4H-SiC (P63mc), B on Si's site next to Ge on Si's site, 4H polytype, charge -1, on the Si site with 4 C at 1.89 to 1.90 Å / r2SCAN meta-GGA / Bader charge of Si (one atom 3.4 Å from the defect's centre) 2.76 e / Bader charge of Si (mean over 4 atoms 4.0 Å from the defect's centre) 2.75 e / Bader charge of Si (one atom 4.5 Å from the defect's centre) 2.75 e